{"formula": "Cu₄InSc", "sg": "F4̄3m", "case": "(1 0 0) surface, terminated by a half layer of Sc, with 2 Cu beneath", "xc": "r2SCAN", "direction-averaged surface stress (tensile positive) [N/m]": 0.6}
{"formula": "Zn2Ge3O8", "sg": "P4332", "case": "(100) surface, ending in half a plane of Zn over Ge3O8, 2 Zn, Ge3O8, 2 Zn, Ge3O8, 2 Zn and Ge3O8, from the bulk band edges", "xc": "HSE06", "electron affinity χ [eV]": 3.78}
{"formula": "NaPZn", "sg": "P4/nmm", "xc": "r²SCAN with HSE06 band edges", "p-type Fermi-level pinning energy relative to the valence band maximum [eV]": -0.61, "n-type Fermi-level limit below the conduction band edge [eV]": 0.46}
{"formula": "BiGa₂S₄", "sg": "P4/nnc", "case": "(1 0 0) surface, terminated by 2 S, with BiGa₂ beneath", "xc": "r2SCAN", "filled surface-state position with respect to the VB maximum [eV]": 0.28, "onset of empty surface states below the bulk CB edge [eV]": 0.46, "direction-averaged surface stress (tensile positive) [N/m]": 0.1}